AsC2GeZr4 (space group P-6m2, #187) by HSE06 => DOS within ~0.2 eV of EF 0.288 states/eV per atom
W5Nb3 (space group Pm) by PBEsol (remark: without LO-TO splitting) => maximum zone-center phonon frequency (no LO-TO splitting) 272 1/cm